compound, symmetry, case, theory, remark, energy of formation [eV]
Cd3ZnO4, Cmmm, "neutral O vacancy (next to 5 Cd and 1 Zn), 32-atom cell, from the pure elements", MACE-MPA-0 (machine-learned potential), -, 3.26
D019 YMg₃, P6₃/mmc, "neutral Mg self-interstitial (Mgᵢ), Y-rich environment, 24 atoms per supercell", PET-OMAD-S (machine-learned potential), -, 1.71
In5Al3As6Sb2, P1, "neutral Sb interstitial, 32-atom cell, from the pure elements", PBEsol, "doubtful: the cell, or its vacuum, may be too small for this result", 3.01
Al₃In₂BAs₆, Cm, "neutral Al on the In site (Al_In) (site 2 of 2), 36-site supercell, all Δμ = 0 relative to the elemental phases", PBEsol, -, -0.63